{"formula": "La4Sn3", "sg": "I-43d, cubic", "xc": "optB86b-vdW", "density of states within about 0.4 eV of the Fermi level [states/eV per atom]": 0.674}
{"formula": "Ga8Mg2Ni", "sg": "Cmmm, orthorhombic", "xc": "PBEsol", "density of states within about 0.4 eV of the Fermi level [states/eV per atom]": 0.366}